We ran RPBE on r²SCAN geometries on Zr_Ru in a-Ru80P20 (unweighted average over sites) (remark: not checked against measurements; a learned potential made the glass; only 2 sites gave a value; sites were chosen for an easy hop of the host's atom) and found that its solute–vacancy binding energy for an adjacent Ru vacancy (positive = attraction) is 0.26 eV.
We ran RPBE on r²SCAN geometries on V substituting for Ru in amorphous Ru80P20 (unweighted average over sites) (remark: not checked against measurements; a learned potential made the glass; sites were chosen for an easy hop of the host's atom) and found that its solute–vacancy binding energy for an adjacent Ru vacancy (positive = attraction) is -0.01 eV and its migration barrier into a neighboring Ru vacancy is 0.68 eV.
When Mo_Ru in a-Ru50Ta50 (unweighted average over sites) is calculated with r2SCAN (remark: not checked against measurements; a learned potential made the glass; only 1 site gave a value; sites were chosen for an easy hop of the host's atom), the solute–vacancy binding energy for an adjacent Ru vacancy (positive = attraction) is -0.16 eV.
We ran PBEsol on r²SCAN geometries on Ag_Ru in a-Ru72B28 (unweighted average over sites) (remark: not checked against measurements; a learned potential made the glass; some hops differ from the host atom's; sites were chosen for an easy hop of the host's atom) and found that its solute–vacancy binding energy for an adjacent Ru vacancy (positive = attraction) is 0.46 eV.
We ran r2SCAN on P_Ru in a-Ru50Ti50 (unweighted average over sites) (remark: not checked against measurements; a learned potential made the glass; sites were chosen for an easy hop of the host's atom) and found that its solute–vacancy binding energy for an adjacent Ru vacancy (positive = attraction) is 0.11 eV and its migration barrier into a neighboring Ru vacancy is 0.48 eV.